DFT results

Compound & Case & Theory & Remark & Ead (negative = bound) [eV] \\
\hline
CH3 adsorbed on Co/Si-terminated CoSi(100) precovered with 2.6 acac per nm² & 1.56 nm² cell, acac: acetylacetonate & r²SCAN+rVV10//rev-vdW-DF2 & the same calculation in rev-vdW-DF2 missed its lab check on clean surfaces; the slab's lower magnetic state isn't used & -1.45 \\